First-principles data

Task: estimate the r2SCAN+D4 result for S2Sb2Te (Cm) (remark: doubtful).
Answer: hole conductivity effective mass (directional harmonic mean) 0.332 m_e